Calculated properties

Co2F8MnZn (Pm, No. 6) by LDA+U (remark: doubtful: the cell isn't fully relaxed) => V/N 11.0 Å3/atom
Ga2InP3 (Cmc21, No. 36), (1 1 0)-oriented surface, 11.7 Å thick film by PBEsol+D3 => electron affinity 3.79 eV
HO3Zr2 (Pn-3m, No. 224) by MACE-MPA-0 (machine-learned potential) (remark: doubtful: the cell and its end members may not have kept one structure) => formation energy referenced to the Fm-3m phases of ZrH2 and ZrO2 67.39 meV per atom
Ge2Pd3SiW3 (P-6, No. 174) by r2SCAN meta-GGA (remark: doubtful: it includes the strain energy of another functional's geometry) => formation energy referenced to the P-62m phases of WPdGe and WPdSi -17.90 meV per atom
HfO4Ti (P21/m, No. 11), (0 1 0)-oriented surface, 7.3 Å thick film by HSE06 hybrid DFT => electron affinity 3.40 eV
Ta2N (P-31m) by DFT-LDA => electronic DOS in a window of about ±0.4 eV centered on the Fermi energy 0.376 states/eV per atom
4H-CdI2 (P63mc, No. 186), 2D sheet, 1-layer by r²SCAN+D3(BJ) => VBM depth below vacuum 6.64 eV
GeS6Sb4SnTe2 (Cm, No. 8) by SevenNet-0 (machine-learned potential) (remark: doubtful: it includes the strain energy of another functional's geometry) => formation energy referenced to the Cm phases of SnGeSb4Te8 and SnGeSb4S8 -1.993 meV per atom